DFT results

compound, space group, method, remark, alloy formation enthalpy from the Pmm2 parent compounds MoWPt2Pd2 and CrMoPt2Pd2 [meV/atom]
CrMo2WPt4Pd4, Pmm2, MS1, doubtful: it includes the strain energy of another functional's geometry, -41.93